compound  method  remark  result
R-3c Ti2O3(01-12) on Fm-3m HfO2(110)  r2SCAN+rVV10 with HSE06 band edges  this method failed a lab check: a barrier's change between two metals on one substrate  electron barrier 1.20 eV; hole barrier 4.23 eV
I-42d AgAlSe2(101) on I-42d CuInSe2(101)  r2SCAN+rVV10  -  work of separation 1.13 J/m²; shortest distance across 2.40 Å; interface dipole 0.10 eV
P4/nmm LaOF(001) on Pm-3m RuAl(100)  r2SCAN+rVV10  this method missed its lab check  static permittivity of the film's bulk crystal along the normal 10.7; electronic permittivity of the film's bulk crystal along the normal 3.15
hexagonal Tc(0001)/β-Zr₂N₂S(0001) stack  r2SCAN+rVV10  -  shortest distance across 2.10 Å; interface dipole 0.57 eV